{"formula": "Ti4Se5", "sg": "P-1", "xc": "r2SCAN meta-GGA", "average volume per atom [Å3/atom]": 20}
{"formula": "Li3VTe2O9", "sg": "P-1", "xc": "r2SCAN+U", "average volume per atom [Å3/atom]": 12}
{"formula": "monoclinic Y2CrVO6", "sg": "P2_1/c", "xc": "DFT (PBE)", "average volume per atom [Å3/atom]": 11}
{"formula": "rhombohedral Rb2LiCoF6", "sg": "R-3m", "xc": "r2SCAN+U", "average volume per atom [Å3/atom]": 14}